DFT (r2SCAN) run on HfO2 (Pca21), Sr on Hf's site next to a vacancy of O finished: binding energy (positive if they attract) (Sr_Hf(-2) + v_O(+2) → Sr_Hf–v_O(0)) = 1.95 eV, binding energy (positive if they attract) (Sr_Hf(-2) + v_O(+1) → Sr_Hf–v_O(-1)) = 1.43 eV, binding energy (positive if they attract) (Sr_Hf(-2) + v_O(0) → Sr_Hf–v_O(-2)) = 0.40 eV, binding energy (positive if they attract) (Sr_Hf(-2) + v_O(-2) → Sr_Hf–v_O(-4)) = 0.08 eV